[HSE06 on r²SCAN geometries] amorphous InGaZnO4 of low density (4.75 g/cm³), O atom (bonded to 2 In, 1 Ga and 1 Zn; 3.80 Å from the defect) at an O vacancy holding one H (charge +1; as H on metal; the missing O was bonded to 2 In and 1 Ga; nearest metals Ga at 1.9 Å, In at 2.4 Å, In at 2.9 Å, Zn at 3.3 Å and Zn at 4.0 Å) (remark: such values missed their lab check; a learned potential made the glass): ¹⁷O quadrupole coupling C_Q (eQV_zz/h) = -3.13 MHz